Computed values

A (100) slab of Sc₅GeTe₅ (C2/m) (12.1 Å film) was studied in HSE06 hybrid DFT, where its density of states N(E) averaged over approximately EF ± 0.2 eV equals 0.295 states/eV per atom.
Ga substituting for Au in Ba2LaAu (P4mm) (1 in 8) was studied in GGA-PBEsol, where its density of states N(E) averaged over approximately EF ± 0.4 eV equals 1.303 states/eV per atom.
Within HSE06+D3, a 2D slab of HgBr₂ (P3̄m1) (3 layers) is found to have an electron affinity (EA) of 4.88 eV.
The neutral Ca vacancy (V_Ca) in Ca₂Cu₄Zn₃Al (P4̄m2) (30-atom cell, from the pure elements) was studied in HSE06 hybrid DFT (remark: doubtful: it includes the strain energy of another functional's geometry), where its energy of formation equals 2.77 eV.
Within GGA-PBEsol, a neutral native Br interstitial (Brᵢ) in TlCdAsBr₆ (P312) (27-atom cell) is found to have a calculated maximum gap around the Fermi energy of 2.218 eV and a calculated E_gap (HOMO-LUMO) of 0.000 eV.
Within HSE06 hybrid DFT, Rh₅Pt₂ (I4/mmm) is found to have a density of states N(E) averaged over approximately EF ± 0.4 eV of 0.982 states/eV per atom.
The (11-20) surface of FrPbCO3F (P-6m2) (10.8 Å film) was studied in HSE06 hybrid DFT (remark: doubtful: the cells may differ in a second way, such as a distortion that only some of them made, so their differences needn't come from the stated change), where its calculated electronic band gap equals 4.67 eV.
Within r2SCAN meta-GGA, a (101̄0) slab of Ni₅Al (P6̄2m) (7.4 Å film) is found to have a work function of 4.32 eV.
Within vdW-DF2, a sheet of NbS2 (R3m) (4 layers) is found to have a work function of 5.69 eV.
Mn₄Pt₄Ni₅ (I4/m) was studied in GGA-PBEsol (remark: not the ground state), where its net magnetization equals 1.26 μ_B/atom.
SrZn2GaPb (Fmm2) was studied in r2SCAN meta-GGA, where its length of lattice vector a equals 6.309 Å, its lattice constant b equals 6.315 Å, its unit-cell parameter c equals 11.59 Å, its calculated density equals 7.123 g cm⁻³, its mean nearest-neighbor separation equals 2.788 Å and its average distance d_avg from Pb to the 5 nearest atoms equals 2.815 Å.
Within GGA-PBEsol, a neutral P-on-Sb antisite (next to 3 Ga and 1 In) in In2Ga3P3Sb2 (Cm) (30-atom cell) is found to have a calculated E_gap (HOMO-LUMO) of 0.000 eV.
A (110) slab of Rb₃BAs₂ (C2/c) (19.5 Å film) was studied in GGA-PBEsol, where its surface energy per unit area equals 0.22 J m⁻².
Within AM05, the (10-10) surface of LaPdAg2In4 (R-3m) (5.4 Å film) is found to have a work function of 3.52 eV.
The neutral O vacancy (V_O) in IrCoPbO₆ (P312) (27-atom cell) was studied in r2SCAN+rVV10, where its density of states N(E) averaged over approximately EF ± 0.4 eV equals 0.411 states/eV per atom, its spin polarization ratio near the Fermi energy equals -8.06 % and its highest spin moment of any atom equals 0.792 μB.
Within r2SCAN meta-GGA, ordered Mg₀.₂₅Cd₀.₅Zn₀.₂₅Te₀.₂₅S₀.₇₅ (Cm) is found to have a V/N of 25.4 A^3/atom.
Within PET-OMAD-S (machine-learned potential), Sn₂GeSe₃ (P3m1) is found to have a V/N of 24.7 A^3/atom.
Be3HgTeS3 (R3m) was studied in r2SCAN meta-GGA, where its bulk modulus B equals 72 GPa.
Within DFT-LDA, In₂Te₃ (P3̄m1) is found to have a calculated electronic band gap of 0.00 eV. When In2Te3 (α, F-43m) is measured, the band gap is 1.2 eV (0 K).
A neutral Co-on-Fe antisite defect (Co_Fe) (next to 4 Fe, 4 Mn and 4 Ni) in MnFe₄CoNi₂ (P2/m) (32-atom cell, from the pure elements) was studied in HSE06 hybrid DFT (remark: doubtful: it includes the strain energy of another functional's geometry), where its energy of formation equals -0.95 eV.
Within GGA-PBEsol, a (101̄1) slab of Li₂ZrF₆ (P3̄1m) (9.5 Å film) is found to have a surface energy per unit area of 0.36 J m⁻².
ordered Na₀.₅Li₀.₅MnCl₃ (R3) was studied in PBEsol+DMFT, where its largest long-lived d-shell local moment in the paramagnetic state equals 4.863 μB and its maximum instantaneous local moment of a d shell equals 4.876 μB.
The neutral In vacancy (V_In) (site 2 of 3) in CaAg₆In₆ (C2/m) (26-atom cell) was studied in HSE06 hybrid DFT, where its density of states N(E) averaged over approximately EF ± 0.4 eV equals 0.311 states/eV per atom.
A (10-11) film of PtAg (about 9 Å thick ({20-21} on the underlying hexagonal axes), with Cu for the outermost Ag) was studied in HSE06 hybrid DFT, where its work function equals 4.65 eV.